Formula, Symmetry, Case, Theory, Remark, Result
"a-InGaZnO4 (low density, 5.53 g/cc)", -, "O atom (neighbours Ga at 1.91 Å (which has 5 O), In at 2.22 Å (5 O), In at 2.24 Å (5 O), In at 2.26 Å (5 O); 2.45 Å from the defect) at an O vacancy holding one H (charge +1; as H on metal; the missing O was bonded to 3 In and 1 Ga; nearest metals Ga at 1.9 Å, In at 2.5 Å, In at 2.5 Å, In at 2.6 Å and Ga at 3.3 Å)", LAK ΔSCF on r2SCAN geometries, "not checked against measurements; a learned potential made the glass; without the cell's charged background, about 0.2 eV higher per unit of positive charge", core-level O 1s binding-energy shift (relative to its element's mean in the defect-free film) 0.42 eV
α-Al2O3, R-3c, "F on O's site next to Ga on Al's site, charge +1, atom: O with 3 Al at 1.88 to 1.98 Å and 1 Ga at 1.89 Å, 1.9 Å from the defect", r2SCAN ΔSCF, such values missed their lab check, core-level O 1s binding-energy shift (relative to the perfect crystal) 0.65 eV; initial-state part of the O 1s shift (relative to the perfect crystal) 0.88 eV; final-state (screening) part of the O 1s shift (relative to the perfect crystal) -0.23 eV
CH3-functionalized a-SiO2 with 4.1 Si-CH3 sites per nm², -, "O atom (in a molecule with no bond to the surface; bonded to C; accepting an H bond from O) of intact adsorbed hexafluoroacetylacetone (enol), adsorbed at a surface density of 0.69 × 10¹⁴ per cm²", HSE06 ΔSCF on r2SCAN+rVV10 geometries, "not checked against measurements; one small patch, and a learned potential made the glass; at best metastable, as a reacted form is lower", core-level O 1s binding-energy shift (relative to O bonded to C in gaseous Hhfac) -1.51 eV
p(2×2) asymmetric-dimer reconstruction of clean Ge(100), -, "O atom (bonded to 3 Ge of the surface) of reacted O3 (split into O (on Ge) and O2 (on Ge)), adsorbed at a surface density of 0.78 × 10¹⁴ per cm²", r2SCAN ΔSCF on r2SCAN+rVV10 geometries, not checked against measurements; other products may be lower, core-level O 1s binding-energy shift (relative to O bonded to O in gaseous O3) -5.99 eV; initial-state part of the O 1s shift (relative to O bonded to O in gaseous O3) -2.13 eV; final-state (screening) part of the O 1s shift (relative to O bonded to O in gaseous O3) -3.86 eV
Mo(110)/a-SiO2/Mo(110) MIM structure with 1.8 added oxygen atoms per nm², -, O atom (bonded to 1 Si at 1.66 Å and 2 Mo at 2.11 to 2.29 Å; 1.7 Å into the amorphous SiO2 from the electrode's outer plane) in a stack, r2SCAN ΔSCF, "atoms' shifts narrowly missed their lab check; one small model of the interface; the stack has a lower, rebuilt form; the shift's zero is unsure by a few tenths of an eV", core-level O 1s binding-energy shift (relative to the mean line 3 to 5.5 Å from the metal in the amorphous SiO2) -1.94 eV
a-InGaZnO (In:Ga:Zn = 2:1:1), -, "O atom (neighbours Zn at 1.94 Å (which has 3 O), Zn at 1.96 Å (4 O), In at 2.16 Å (3 O), In at 2.17 Å (5 O); 2.89 Å from the defect) at an O vacancy holding one H (charge -1; as H on metal; the missing O was bonded to 3 In and 1 Zn; nearest metals Zn at 1.8 Å, In at 2.2 Å, In at 2.7 Å, In at 2.8 Å and In at 3.4 Å)", r2SCAN ΔSCF, "not checked against measurements; a learned potential made the glass; it may ionize in a larger cell; metals trap two of the electrons, and in HSE06 such forms are almost never as stable as charge +1; without the cell's charged background, about 0.2 eV higher per unit of positive charge", core-level O 1s binding-energy shift (relative to its element's mean in the defect-free film) 0.26 eV
monoclinic HfO2(001) on amorphous SiO2, -, O atom (bonded to 2 Si at 1.61 to 1.62 Å with an angle of 129°; 4.8 Å from the defect's centre; 6.1 Å into the amorphous SiO2 from the interface) at interstitial H (charge -1; 5.2 Å into the amorphous SiO2 from the interface) in a stack, r2SCAN ΔSCF on HSE06 geometries, atoms' shifts narrowly missed their lab check; one small model of the interface, core-level O 1s binding-energy shift (relative to the same atom without the defect) -0.53 eV
"monoclinic ZrO2(010) slab contacted on both sides by TiN(001), with a surplus of 5.5 O atoms nm⁻²", -, O atom (bonded to 1 Ti at 1.93 Å and 2 Zr at 2.04 to 2.17 Å; 1.9 Å into the monoclinic ZrO2(010) from the electrode's outer plane) in a stack, LAK ΔSCF on r2SCAN geometries, atoms' shifts narrowly missed their lab check; one small model of the interface; the shift's zero is unsure by a few tenths of an eV, core-level O 1s binding-energy shift (relative to the mean line 3 to 5.5 Å from the metal in the monoclinic ZrO2(010)) -0.41 eV
a-InGaZnO (In:Ga:Zn = 3:1:1), -, "O atom (of a hydroxyl; neighbours Ga at 1.88 Å (which has 4 O), In at 2.36 Å (5 O); H at 0.993 Å; 0.99 Å from the defect) at an O vacancy holding two H (charge +2; as one H on metal and a hydroxyl; the missing O was bonded to 3 In and 1 Ga; nearest metals Ga at 1.7 Å, In at 2.3 Å, In at 2.6 Å, In at 2.9 Å and In at 3.3 Å)", LAK ΔSCF on r2SCAN geometries, "a learned potential made the glass; without the cell's charged background, about 0.2 eV higher per unit of positive charge", core-level O 1s binding-energy shift (relative to its element's mean in the defect-free film) 1.60 eV
ordered Hf0.5Zr0.5O2, Pc, "Si_{Hf} defect, polar orthorhombic phase, Hf and Zr in alternate (001) planes, charge 0, atom: O with 1 Si at 1.62 Å, 1 Hf at 2.28 Å and 1 Zr at 2.30 Å, 1.6 Å from the defect", PBEsol ΔSCF on r2SCAN geometries, such values missed their lab check, core-level O 1s binding-energy shift (relative to the same site in the perfect crystal) 1.10 eV; core-level O 1s binding-energy shift (relative to the mean over O's sites in the perfect crystal) 0.88 eV
bare RuAl(110) surface, -, "O atom (bonded to C and Si, and to Al of the surface; one of 2 alike) of intact adsorbed Si(OEt)4, adsorbed at a surface density of 1.00 × 10¹⁴ per cm²", PBEsol ΔSCF on r2SCAN+rVV10 geometries, "not checked against measurements; at best metastable, as a reacted form is lower", "core-level O 1s binding-energy shift (relative to O bonded to C and Si in gaseous Si(OEt)4, after adding the adsorbate-free surface's work function) -1.25 eV"
amorphous In-Zn-O with In:Zn = 1:2, -, "O atom (neighbours Zn at 1.99 Å (which has 4 O), In at 2.09 Å (5 O), In at 2.18 Å (6 O)), quenched, defect-free, sample ID 1", r2SCAN ΔSCF, not checked against measurements; a learned potential made the glass, core-level O 1s binding-energy shift (relative to its element's mean in the defect-free film) -0.40 eV
amorphous In-Ga-Zn oxide (In:Ga:Zn = 4:1:1), -, "O atom (neighbours In at 2.13 Å (which has 5 O), In at 2.17 Å (6 O), In at 2.19 Å (5 O), In at 2.19 Å (6 O); 2.37 Å from the defect) at an O vacancy holding one H (charge +1; as H on metal; the missing O was bonded to 4 In; nearest metals In at 2.0 Å, In at 2.3 Å, In at 2.6 Å, In at 2.6 Å and In at 3.5 Å)", LAK ΔSCF on r2SCAN geometries, "not checked against measurements; a learned potential made the glass; without the cell's charged background, about 0.2 eV higher per unit of positive charge", core-level O 1s binding-energy shift (relative to its element's mean in the defect-free film) 0.31 eV
nitrided SiO2 layer on (001)-oriented Si, -, O atom (bonded to 2 Si at 1.61 to 1.64 Å with an angle of 152°; 2.0 Å from the defect's centre; 5.5 Å into the amorphous SiO2 from the interface) at a Si dangling bond (backed by three O) with added F (charge 0; 5.6 Å into the amorphous SiO2 from the interface) in a stack, r2SCAN ΔSCF on HSE06 geometries, atoms' shifts narrowly missed their lab check; one small model of the interface, core-level O 1s binding-energy shift (relative to the same atom without the defect) 0.35 eV
beta-Ga2O3, C2/m, "P_{Ga} defect, charge +2, on the Ga site with 4 O at 1.84 to 1.87 Å, atom: O with 1 P at 1.57 Å and 2 Ga at 1.95 to 2.22 Å, 1.6 Å from the defect", HSE06 ΔSCF on r2SCAN geometries, such values missed their lab check, core-level O 1s binding-energy shift (relative to the same site in the perfect crystal) 2.27 eV; core-level O 1s binding-energy shift (relative to the mean over O's sites in the perfect crystal) 2.40 eV
amorphous HfO2/amorphous InGaZn4O7 heterostructure, -, "O atom (bonded to 2 Zn at 2.02 to 2.12 Å, 1 Hf at 2.10 Å and 1 In at 2.34 Å; 2.7 Å from the defect's centre; 1.0 Å into the amorphous InGaZn4O7 from the interface) at an O vacancy with added F (charge +1; 0.3 Å into the amorphous InGaZn4O7 from the interface) in a stack", r2SCAN ΔSCF on HSE06 geometries, atoms' shifts narrowly missed their lab check; one small model of the interface, core-level O 1s binding-energy shift (relative to the mean line inside the amorphous InGaZn4O7 without the defect) -0.56 eV
amorphous SiO2 on amorphous InGaZnO4 (model 2), -, O atom (bonded to 1 Si at 1.60 Å and 1 Zn at 1.91 Å with an angle of 124°; 3.2 Å from the defect's centre; 0.1 Å into the amorphous SiO2 from the interface) at an O vacancy with added 2 F (charge 0; 1.5 Å into the amorphous InGaZnO4 from the interface) in a stack, r2SCAN ΔSCF on HSE06 geometries, atoms' shifts narrowly missed their lab check; one small model of the interface; includes a wider rearrangement of the stack, core-level O 1s binding-energy shift (relative to the same atom without the defect) -0.65 eV
a-InGaZnO (In:Ga:Zn = 5:1:6), -, "O atom (neighbours Zn at 1.98 Å (which has 4 O), In at 2.10 Å (6 O), In at 2.15 Å (6 O), In at 2.28 Å (6 O)), quenched, defect-free, sample ID 3", r2SCAN ΔSCF, not checked against measurements; a learned potential made the glass, core-level O 1s binding-energy shift (relative to its element's mean in the defect-free film) -0.21 eV
a-InGaZnO (In:Ga:Zn = 10:1:1), -, "O atom (neighbours Zn at 1.94 Å (which has 4 O), In at 2.05 Å (5 O), In at 2.12 Å (6 O); 3.88 Å from the defect) at an O vacancy holding one H (charge -1; as H on metal; the missing O was bonded to 4 In; nearest metals In at 2.2 Å, In at 2.2 Å, In at 2.2 Å, In at 2.3 Å and In at 3.6 Å)", HSE06 ΔSCF on r2SCAN geometries, "not checked against measurements; a learned potential made the glass; it may ionize in a larger cell; metals trap two of the electrons, and in HSE06 such forms are almost never as stable as charge +1; without the cell's charged background, about 0.2 eV higher per unit of positive charge", core-level O 1s binding-energy shift (relative to its element's mean in the defect-free film) -0.80 eV
HfO2/nitrided SiO2 on Si(001), -, O atom (bonded to 4 Hf at 2.04 to 2.25 Å; 4.5 Å into the amorphous HfO2 from the SiO2/HfO2 interface nearest the channel's upper face) in a stack, PBEsol ΔSCF on HSE06 geometries, atoms' shifts narrowly missed their lab check; one small model of the interface; a final state kept from drawing electrons into an empty level; includes this model's interface dipole, core-level O 1s binding-energy shift (relative to the mean line inside the amorphous SiO2 on the channel's upper face) -0.91 eV; initial-state part of the O 1s shift (relative to the mean line inside the amorphous SiO2 on the channel's upper face) 0.16 eV; final-state (screening) part of the O 1s shift (relative to the mean line inside the amorphous SiO2 on the channel's upper face) -1.07 eV
a-InGaZnO (In:Ga:Zn = 5:1:3), -, "O atom (neighbours In at 2.07 Å (which has 5 O), In at 2.12 Å (6 O), In at 2.23 Å (5 O), In at 2.28 Å (5 O); 2.43 Å from the defect) at an O vacancy (charge +2; the missing O was bonded to 3 In; nearest metals In at 2.1 Å, In at 2.4 Å, In at 2.5 Å, Ga at 3.1 Å and Zn at 3.5 Å)", LAK ΔSCF on r2SCAN geometries, "not checked against measurements; a learned potential made the glass; without the cell's charged background, about 0.2 eV higher per unit of positive charge", core-level O 1s binding-energy shift (relative to its element's mean in the defect-free film) 0.28 eV